Calculated properties

compound; case; method; remark; thermochemical threshold energy at 0 K [eV]
gas-phase dissociative electron attachment e⁻ + n-C5H12 → CH3CH2CH2CH2CH2 + H⁻; parent molecule: pentane; B2GP-PLYP-D3(BJ)//ωB97X-D3(BJ); not checked against measurements; 3.71
dissociative electron capture by gaseous BiBr2 to give BiBr + Br⁻; -; ωB97M-V//ωB97X-D3(BJ); not checked against measurements; -1.04
gas-phase dissociative electron attachment e⁻ + CH2NMe2 → CH3N(CH)CH3 + H⁻; parent molecule: dimethylaminomethyl radical; ωB97M-V//ωB97X-D3(BJ); not checked against measurements; 2.21
gas-phase dissociative ionization e⁻ + InCl2(NMe2) → InCl(NMe2)⁺ (as loosely held pieces) + Cl + 2 e⁻; -; PBE0-D3(BJ)//ωB97X-D3(BJ); not checked against measurements; 9.04
gas-phase dissociative electron attachment e⁻ + SiCl(OEt) → Si(OEt) + Cl⁻; -; B2GP-PLYP-D3(BJ)//ωB97X-D3(BJ); not checked against measurements; 1.08
dissociative attachment of a free electron to SiHBr (gas phase, products SiBr⁻ and H); -; ωB97M-V//ωB97X-D3(BJ); not checked against measurements; 1.88
gas-phase dissociative ionization e⁻ + EtCHO → CH2CHO⁺ (rearranged) + CH3 + 2 e⁻; parent molecule: propanal; r²SCAN-D4//ωB97X-D3(BJ); -; 12.43
gas-phase dissociative electron attachment e⁻ + Si(iPr)F3 → Si(iPr)F2⁻ + F; -; CCSD(T)//ωB97X-D3(BJ); not checked against measurements; 5.37